First-principles data

crystal, space group, method, gap slope with pressure [meV/GPa], calculated gap slope with log volume [eV], calculated least direct gap slope with log volume [eV], hydrostatic bulk modulus [GPa]
V₆O₅F₁₉, P1, r²SCAN+U+rVV10, -8.1, 0.21, 0.21, 25.4
SrAl₂Te₄, I422, r²SCAN+rVV10, -53.5, 1.52, 0.12, 28.5